| Compound | Symmetry | Case | Method | Result |
|---|---|---|---|---|
| wurtzite zinc oxide | - | +1.6% biaxial strain in the (11-20) plane, other dimensions held | r2SCAN | nearest-neighbor distance averaged over all atoms 1.995 Å; shortest O–X distance (X in the first shell) 1.995 Å; maximum first-shell O–neighbour separation r_max 2.002 Å |
| alpha-gallium telluride | - | +4.5% uniaxial strain along [010], other dimensions held | r²SCAN+D3(BJ) | nearest-neighbor distance averaged over all atoms 2.548 Å; shortest Te–X distance (X in the first shell) 2.645 Å; maximum first-shell Te–neighbour separation r_max 2.720 Å |
| Ba1 Pd1 Si1 Zn2 | No. 107 | +3% shear strain between [110] and [001] | r2SCAN | nearest-neighbor distance averaged over all atoms 2.680 Å; shortest Zn–X distance (X in the first shell) 2.543 Å; maximum first-shell Zn–neighbour separation r_max 2.681 Å |
| Br1 H1 I1 Y1 | No. 186 | +2% uniaxial strain along [0001], other dimensions held | HSE06+D3 | nearest-neighbor distance averaged over all atoms 2.626 Å; shortest Y–X distance (X in the first shell) 2.251 Å; maximum first-shell Y–neighbour separation r_max 2.251 Å |
| Ag1 Mg1 Sn2 Sr1 | No. 119 | +3% uniaxial strain along [001], other dimensions held | r2SCAN | nearest-neighbor distance averaged over all atoms 3.029 Å; shortest Sr–X distance (X in the first shell) 3.586 Å; maximum first-shell Sr–neighbour separation r_max 3.928 Å |
| Cs1 K1 Mg4 P4 Rb2 | No. 107 | +2% biaxial strain in the (100) plane, other dimensions held | r2SCAN | nearest-neighbor distance averaged over all atoms 2.935 Å; shortest Rb–X distance (X in the first shell) 3.502 Å; maximum first-shell Rb–neighbour separation r_max 4.537 Å |
| Al1 Ca3 N3 | No. 123 | +2% uniaxial strain along [001], other dimensions held | r2SCAN | nearest-neighbor distance averaged over all atoms 2.111 Å; shortest N–X distance (X in the first shell) 1.753 Å; maximum first-shell N–neighbour separation r_max 2.508 Å |
| Pt2 S7 Sn2 Te1 | No. 8 | +1.8% shear strain between [001] and [010] | HSE06 | nearest-neighbor distance averaged over all atoms 2.433 Å; shortest Pt–X distance (X in the first shell) 2.364 Å; maximum first-shell Pt–neighbour separation r_max 2.636 Å |
| Cs2LiAlCl6 | Fm-3m | on the lattice of Cs2LiScCl6 | HSE06 | nearest-neighbor distance averaged over all atoms 2.667 Å; mean distance between the aluminum site and the 6 closest atoms 2.362 Å |
| Pb1 Se4 Zn3 | No. 215 | on the lattice of PbZn3S4 | HSE06 | nearest-neighbor distance averaged over all atoms 2.444 Å; mean distance between the selenium site and the 3 closest atoms 2.399 Å |
| Nb1 Ni2 | No. 71 | on the lattice of NbPt2 | r2SCAN | nearest-neighbor distance averaged over all atoms 2.792 Å; mean distance between the nickel site and the 12 closest atoms 2.816 Å |
| RbFeS2 | C2/c | on the lattice of RbFeSe2 | HSE06 | nearest-neighbor distance averaged over all atoms 2.631 Å; mean distance between the sulfur site and the 2 closest atoms 2.278 Å |
| Cd2 S1 Te1 | No. 115 | +3.6% uniaxial strain along [100], other dimensions held | r2SCAN | nearest-neighbor distance averaged over all atoms 2.674 Å; shortest Te–X distance (X in the first shell) 2.827 Å; maximum first-shell Te–neighbour separation r_max 2.839 Å |
| Al1 O3 Si1 | No. 162 | on the lattice of InSiO3 | HSE06 | nearest-neighbor distance averaged over all atoms 1.798 Å; mean distance between the aluminum site and the 6 closest atoms 2.053 Å |
| Al3 Mo4 Ti1 | No. 139 | on the lattice of TiCu4Al3 | PBEsol | nearest-neighbor distance averaged over all atoms 2.571 Å; mean distance between the molybdenum site and the 12 closest atoms 2.672 Å |
| O3 Pd1 Te1 | No. 11 | +1% biaxial strain in the (001) plane, other dimensions held | r²SCAN+rVV10 | nearest-neighbor distance averaged over all atoms 1.928 Å; shortest Te–X distance (X in the first shell) 1.887 Å; maximum first-shell Te–neighbour separation r_max 1.960 Å |
| Cu2HgTiSSe3 | Cm | +1.5% shear strain between [001] and [010] | r2SCAN | nearest-neighbor distance averaged over all atoms 2.369 Å; shortest S–X distance (X in the first shell) 2.263 Å; maximum first-shell S–neighbour separation r_max 2.605 Å |
| rhombohedral Bi2Te3 | R-3m | -3.6% uniaxial strain along [1-100], other dimensions held | r²SCAN+D3(BJ) | nearest-neighbor distance averaged over all atoms 3.059 Å; shortest Bi–X distance (X in the first shell) 3.021 Å; maximum first-shell Bi–neighbour separation r_max 3.237 Å |
| Mg2 S1 Se1 Te2 Zn2 | No. 6 | on the lattice of Cd2Zn2STe2Se | r2SCAN | nearest-neighbor distance averaged over all atoms 2.529 Å; mean distance between the magnesium site and the 4 closest atoms 2.679 Å |
| Mo1 Nb1 Si2 | No. 156 | on the lattice of NbMoAs2 | PBEsol | nearest-neighbor distance averaged over all atoms 2.550 Å; mean distance between the silicon site and the 6 closest atoms 2.573 Å |
| Ni1 P1 Ta1 | No. 187 | on the lattice of HfNiP | r2SCAN | nearest-neighbor distance averaged over all atoms 2.365 Å; mean distance between the tantalum site and the 12 closest atoms 2.798 Å |
| silver selenide (Ag2Se) | No. 63 | on the lattice of Ag2S | r2SCAN | nearest-neighbor distance averaged over all atoms 2.532 Å; mean distance between the selenium site and the 5 closest atoms 2.562 Å |
| As2 Sn2 Te5 | No. 164 | +2% biaxial strain in the (0001) plane, other dimensions held | r²SCAN+rVV10 | nearest-neighbor distance averaged over all atoms 3.005 Å; shortest Te–X distance (X in the first shell) 2.874 Å; maximum first-shell Te–neighbour separation r_max 3.159 Å |
| Hg1 Se4 Zn3 | No. 215 | on the lattice of HgZn3S4 | r2SCAN | nearest-neighbor distance averaged over all atoms 2.371 Å; mean distance between the selenium site and the 4 closest atoms 2.393 Å |
| Al3 Pt1 Rh2 | No. 123 | on the lattice of Rh2CuAl3 | r2SCAN | nearest-neighbor distance averaged over all atoms 2.561 Å; mean distance between the platinum site and the 8 closest atoms 2.607 Å |
| BN | F-43m | +3.6% uniaxial strain along [001], other dimensions held | HSE06 | nearest-neighbor distance averaged over all atoms 1.576 Å; shortest N–X distance (X in the first shell) 1.576 Å; maximum first-shell N–neighbour separation r_max 1.576 Å |
| Ag1 Al1 Sc1 Zn1 | No. 216 | on the lattice of ScCuZnAl | r2SCAN | nearest-neighbor distance averaged over all atoms 2.705 Å; mean distance between the silver site and the 8 closest atoms 2.705 Å |
| Hf1 Se2 Te2 Ti1 | No. 164 | +1.5% uniaxial strain along [11-20], other dimensions held | r²SCAN+D3(BJ) | nearest-neighbor distance averaged over all atoms 2.719 Å; shortest Hf–X distance (X in the first shell) 2.843 Å; maximum first-shell Hf–neighbour separation r_max 2.852 Å |
| Pb4 S1 Sn1 Te4 | No. 166 | +2% biaxial strain in the (10-10) plane, other dimensions held | HSE06 | nearest-neighbor distance averaged over all atoms 3.170 Å; shortest S–X distance (X in the first shell) 3.032 Å; maximum first-shell S–neighbour separation r_max 3.109 Å |
| In1 O2 V1 | No. 166 | +4.5% shear strain between [0001] and [1-100] | r2SCAN | nearest-neighbor distance averaged over all atoms 2.087 Å; shortest O–X distance (X in the first shell) 2.011 Å; maximum first-shell O–neighbour separation r_max 2.020 Å |
| Cu1 Ni1 Pb2 | No. 164 | on the lattice of NiCuSb2 | r2SCAN | nearest-neighbor distance averaged over all atoms 2.599 Å; mean distance between the lead site and the 6 closest atoms 2.671 Å |
| Ba2 O7 Ta2 | No. 74 | +2.4% shear strain between [001] and [010] | r2SCAN | nearest-neighbor distance averaged over all atoms 2.079 Å; shortest Ta–X distance (X in the first shell) 1.931 Å; maximum first-shell Ta–neighbour separation r_max 2.045 Å |